First-principles data

With rev-vdW-DF2 on r2SCAN+rVV10 geometries, we obtain for one Kr atom in a-Sc2O3 (at one cell's lowest site, centred 2.29 Å from the nearest atom of the undisturbed glass, closest contact Kr to Sc 2.64 Å) (remark: not checked against measurements; a learned potential made the glass; bonds of the glass change) a solution energy (from the free gas, negative if bound) of 2.32 eV.

Calculations on the second intermediate in the aqueous cleavage of the Si-N bond of Si(NH2)3-NH2 (a cluster model of silicon nitride) by acid hydrolysis with H3O⁺ (6 further explicit waters, etchant at 1 mol/L, associative path; at this point: adduct) with B3LYP-D4/C-PCM yield a Si-N distance (bond to the leaving group) of 2.072 Å, a Si-O distance (new bond) of 1.777 Å and an angle between the new bond and the bond to the leaving group of 178 degrees.

Calculations on the S–Na complex (S_O–Na_Zn) in wurtzite zinc oxide (charge 0, spin 1/2, about C3v symmetry, nucleus: Zn with 4 O at 1.98 Å, 3.15 Å from the atom with the most spin) with r2SCAN on HSE06 geometries (remark: this charge is never the stable one) yield a quadrupole coupling eQVzz/h of ⁶⁷Zn of 1.66 MHz and a net spin on the atom (in its Voronoi cell) of -0.001 electrons.

With DFT-r2SCAN, we obtain for Ga on Si's site next to a vacancy of Si in diamond cubic Si in Fd-3m (in its lowest form at each charge) a transition level above valence band (+1/0) of 0.12 eV, a pressure coefficient of the transition level's height above the valence band (+1/0) of -21 meV/GPa and a pressure coefficient of the transition level's depth below the conduction band (+1/0) of 3 meV/GPa.

With DFT-HSE06, we obtain for the Si–Si complex (Si_N–Si_N) in β-silicon nitride (in its lowest form at each charge) (remark: its two charges lie on unlike sites or axes; not checked against measurements) a transition level above valence band (0/-2) of 4.93 eV, a pressure coefficient of the transition level's height above the valence band (0/-2) of -31 meV/GPa and a pressure coefficient of the transition level's depth below the conduction band (0/-2) of 45 meV/GPa.

With PBEsol on HSE06 geometries, we obtain for the N–N complex (N_O–N_O) in hafnium silicate (HfSiO4) in I41/amd (charge +1, spin 1/2, about C1 symmetry, nucleus: N with 1 N at 1.37 Å, 1 Si at 1.76 Å and 2 Hf at 2.25 to 2.39 Å, part of the defect, 1.37 Å from the atom with the most spin) (remark: a lower, rearranged state exists) an isotropic ¹⁴N hyperfine coupling a of 10.4 MHz, an axial ¹⁴N hyperfine coupling b (A∥ = a + 2b) of 12.7 MHz, a quadrupole coupling eQVzz/h of ¹⁴N of 3.92 MHz and a net spin on the atom (in its Voronoi cell) of 0.252 electrons.

With LAK with a full core hole on r2SCAN geometries, we obtain for an O atom (neighbours Zn at 1.84 Å (which has 3 O), Zn at 1.89 Å (4 O), Zn at 1.94 Å (4 O); 2.89 Å from the defect) at an O vacancy (charge 0; the missing O was bonded to 1 Ga and 2 Zn; nearest metals Ga at 1.6 Å, Zn at 1.7 Å, Zn at 2.4 Å, Zn at 2.8 Å and Zn at 2.8 Å) in amorphous GaZnO_x (Ga/Zn = 1/5) (1 eV broadening, energy scale calibrated to ZnO's measured peak) (remark: such values missed their lab check; a learned potential made the glass) an onset of the O K-edge absorption (where the cross-section reaches 0.25 Mb) of 531.12 eV, a centroid of the O K-edge absorption (over 528 to 548 eV) of 538.45 eV, a peak energy of the O K-edge absorption (1st of 2 peaks) of 533.3 eV and a peak energy of the O K-edge absorption (2nd of 2 peaks) of 536.5 eV.

Calculations on an O vacancy with 2 F atoms added near the interface between amorphous SiO2 and β-Ga2O3(-201) (1.0 Å into the β-Ga2O3 from interface 1) with HISS (remark: one site in one model; the same calculation in HSE06 missed its lab check) yield a transition level above valence band of β-Ga2O3 (+1/0) of 1.51 eV.

Calculations on C on O's site next to Sc on Hf's site in HfZrO4 in Pc (polar orthorhombic phase, Hf and Zr in alternate (001) planes, charge +1, at a 3-fold site of O, C1 symmetry, atom: the defect's C, with 2 O, 1 Zr, 1 Sc and 1 Hf as neighbours) with DFT-r2SCAN (remark: the structure may be metastable in r2SCAN; the ground state's spin is unsure) yield a single-atom (Einstein) wavenumber (stiffest axis, with all other atoms held) of 800 cm-1, a single-atom (Einstein) wavenumber (middle axis, with all other atoms held) of 666 cm-1 and a single-atom (Einstein) wavenumber (softest axis, with all other atoms held) of 428 cm-1.

Calculations on a single Cr adatom at an A step (with a square microfacet) of Rh(111) with transition-state theory on RPBE with PBEsol's prefactor (remark: the same calculation in r2SCAN+rVV10 missed its lab check on barriers; the prefactor is assumed, and may be tenfold off) yield a rate per path of descending the step by exchange (25 °C) of 1.3e+06 s⁻¹, a rate per path of descending the step by exchange (100 °C) of 2.5e+07 s⁻¹, a rate per path of descending the step by exchange (250 °C) of 7.3e+08 s⁻¹ and a rate per path of descending the step by exchange (400 °C) of 4.7e+09 s⁻¹.

Calculations on randomly placed Mg atoms on Ti sites in TiSi2 in Fddd (6.2 per 100 lattice sites, or 19% of the Ti sites, atoms at rest, averaged over directions) with LDA + Kubo-Greenwood on PBEsol geometries yield a residual resistivity of 106 μΩ cm and a residual resistivity per defect concentration of 17 μΩ cm per % of sites.

With transition-state theory with Eckart tunneling on CCSD(T)//ωB97X-D3(BJ), we obtain for the metathesis reaction AlH(CH3)2 + SiH(CH3)3 → AlH2(CH3) + Si(CH3)4 in the gas phase (remark: not checked against measurements) a log10 of the rate constant in cm³ molecule⁻¹ s⁻¹ (100 °C, high-pressure limit) of -28.8, a log10 of the rate constant in cm³ molecule⁻¹ s⁻¹ (200 °C, high-pressure limit) of -25.9, a log10 of the rate constant in cm³ molecule⁻¹ s⁻¹ (300 °C, high-pressure limit) of -24.0 and a log10 of the rate constant in cm³ molecule⁻¹ s⁻¹ (400 °C, high-pressure limit) of -22.6.

Calculations on a surface O atom (bonded to Si, and to Si of the adsorbate; 0.1 Å above the adsorbate-free surface's top heavy atom) beside the adsorbed product of the step O-SiMe2(NMe2)* + O3 → O-SiMe(NMe2)(OOOMe)* (earlier: SiMe2(NMe2)2 binds at O-H and loses NMe2 as HNMe2) on α-cristobalite SiO2 (101) with silanol number αOH = 4.9 nm⁻² (single silanols) (coverage 0.61 per nm²) with r2SCAN on r2SCAN+rVV10 geometries (remark: the product may have lower forms) yield a Bader charge of O (ground state) of -1.63 e and a Bader charge of O (with the core hole, counting its charge) of -0.91 e.

Calculations on Ag at an interstitial site (Ag_i) in m-hafnium oxide (charge 0, spin 1/2, about C1 symmetry, nucleus: O with 3 Hf at 2.03 to 2.15 Å, 2.56 Å from the atom with the most spin) with DFT-HSE06 (remark: this charge is never the stable one) yield a principal ¹⁷O hyperfine value (smallest in size) of -4.31 MHz, a principal ¹⁷O hyperfine value (middle in size) of -4.60 MHz, a principal ¹⁷O hyperfine value (largest in size) of -26.9 MHz and a core-polarization part of the isotropic ¹⁷O hyperfine coupling of 5.65 MHz.

With PBEsol on HSE06 geometries, we obtain for the S–Mg complex (S_O–Mg_Ga) in β-gallium oxide in C2/m (charge 0, spin 1/2, on the O site with 3 Ga at a mean 1.91 Å and the Ga site with 6 O at a mean 2.00 Å, about C1 symmetry, nucleus: Ga with 5 O at 1.93 to 2.08 Å and 1 S at 2.33 Å, 2.33 Å from the atom with the most spin) (remark: this charge is never the stable one; the isotropic part lacks core polarization) an isotropic ⁶⁹Ga hyperfine coupling a of -35.4 MHz and an axial ⁶⁹Ga hyperfine coupling b (A∥ = a + 2b) of -0.43 MHz.

With r2SCAN + T-matrix, we obtain for Be replacing Ga (Be_Ga) in cubic gallium arsenide (charge -1) (remark: not checked against measurements; the defect's scattering is probably a little low; a charged defect's resonance can depend on the cell's size) a lowest resonant phonon-scattering frequency (sharp or broad, from the scattering phase shifts) of 3.6 THz.

With r2SCAN ΔSCF, we obtain for S on As's site next to a vacancy of In in CuAu-I ordered InGaAs2 in P-4m2 (In and Ga in alternate (001) planes (the real alloy is mostly random), charge -2, atom: S with 2 Ga at 2.39 Å and 1 In at 2.58 Å, part of the defect) (remark: such values missed their lab check, which had only other elements; one k-point can split like atoms by about 0.3 eV) a core-level S 2p binding-energy shift (relative to S on As's site at charge +1) of -1.06 eV, an initial-state part of the S 2p shift (relative to S on As's site at charge +1) of -1.19 eV and a final-state (screening) part of the S 2p shift (relative to S on As's site at charge +1) of 0.13 eV.

Calculations on the reaction CH3C(CH)NC* → CH3CCH* + CN* on Ni/Si-terminated NiSi(111) with r2SCAN+rVV10//rev-vdW-DF2 (remark: not checked against measurements; the surface itself rearranges) yield a reaction energy (each species adsorbed separately) of -0.66 eV.

With DFT-r2SCAN, we obtain for a Zn atom (neighbours O at 1.95, 1.96, 2.05 and 2.18 Å; H at 1.83 Å; nearest metal Zn at 2.76 Å; 1.83 Å from the defect) at an O vacancy with one H 4.6 Å away (charge -1; as H on metal; the missing O was bonded to 3 In and 1 Zn; the metals nearest to the vacant site are In at 1.7 Å, In at 2.3 Å, In at 2.5 Å, In at 2.5 Å and Zn at 3.5 Å) in amorphous InZnO_x (In/Zn = 1/1) (remark: such values missed their lab check; a learned potential made the glass; it may ionize in a larger cell; metals trap two of the electrons, and in HSE06 such forms are almost never as stable as charge +1) a quadrupole coupling C_Q of ⁶⁷Zn of -11.1 MHz and a field-gradient asymmetry η of 0.81.

With r2SCAN on r2SCAN+rVV10 geometries, we obtain for the adsorbed product of the step S-H* + MoO2Cl2 → S-MoO2Cl* + HCl on (SH + H)/Ge(100)-(2×1) (one pair per dimer, all SH on one side of the row) (coverage 0.78 per nm²) (remark: the product may have lower forms) a shift of the vacuum level by the adsorbate (relative to the adsorbate-free surface) of 0.19 eV.

Calculations on Zr at an interstitial site (Zr_i) in cubic boron arsenide in F-43m (in the lowest form on its migration path) with DFT-r2SCAN (remark: not checked against measurements) yield a relaxation volume (charge 0) of 29.8 Å³.

With PBEsol on rescaled r2SCAN geometries, we obtain for a freestanding 0.8-nm-diameter nanowire oriented along the [110] direction of diplatinum silicide (Pt2Si) in I4/mmm (18 atoms per repeat, as Pt12Si6, 300 K, current along the wire) (remark: not checked against measurements) a ballistic conductance of 1.57 G₀, a ballistic conductance per cross-sectional area of 0.246 ×10¹⁵ S/m², a ratio to the bulk's ballistic conductance per area of 0.454 and a ratio to the bulk's conductivity (at the same constant relaxation time) of 0.120.

Calculations on the ligand transfer F* + GaCl3 → Cl* + GaFCl2, which hands Cl to a top Sc atom (originally bonded to 5 F) on ScF3(100) at its fivefold site (1.62 nm² cell) with r2SCAN+rVV10 yield a zero-point correction to the adsorption energy before reaction of 0.04 eV and a zero-point correction to the reaction energy (from the separated reactants to the separated products) of 0.00 eV.

Calculations on the ligand-exchange equilibrium [Sb(OH)6]⁻ + H4SiO4 ⇌ [Sb(H3SiO4)(OH)5]⁻ + H2O in water (ligand, in any protonation state: silicate) with ωB97M-V/SMD//B3LYP-D4 with no outer waters (remark: not checked against measurements, and ωB97M-V/SMD's mean absolute error on binding constants is 9.3 log units) yield a log10 of the equilibrium constant at 25 °C of 2.6 and a standard Gibbs energy of reaction at 25 °C of -15.1 kJ/mol.